Calculated properties

We ran hybrid DFT (HSE06) on TiSiO4 (titanium orthosilicate) (I41md) and found that its calculated Eg is 3.34 eV.
We ran DFT (PBEsol) on the (11-20) facet of PtSeTe (P3m1) (3.9 Å thick layer) and found that its surface formation energy is 0.72 J/m².
We ran DFT (PBE) on the (001) facet of WGe2 (tungsten digermanide) (I4/mmm) (4.1 Å thick layer) and found that its surface formation energy is 1.38 J/m².
When WTiN (P3m1) is calculated with DFT (PBE), the DOS near EF (about ±0.2 eV) is 0.428 states/eV per atom and the Fermi-surface average of vF is 5.204 10⁵ m/s.
When the (010) facet of NiCoB2 (Pmc21) (11.7 Å thick layer) is calculated with DFT (PBE), the surface formation energy is 2.25 J/m².
We ran HSE06@PBE on the (001) surface of GeSi3 (P2/m) (6.8 Å film, hydrogen-capped) and found that its calculated minimum direct band gap is 1.733 eV.
We ran PBE+D3(BJ) on a neutral Se vacancy defect (Vac_{Se}) (site 1 of 4) in W3NbSe8 (Pmm2) (24-atom cell, chemical potentials of the pure elements) and found that its energy of formation is 3.40 eV.
When a neutral N vacancy defect (Vac_{N}) (site 6 of 16) in Si2GeN4 (P1) (28-atom cell, chemical potentials of the pure elements) is calculated with LAK (remark: doubtful: it includes the strain energy of another functional's geometry), the energy of formation is 6.10 eV.